First-principles data

When Fe2Ca2O7 [Imma] is calculated with r2SCAN+U, the logarithmic volume derivative of the magnetic moment is 0.96 and the bulk modulus B is 146 GPa.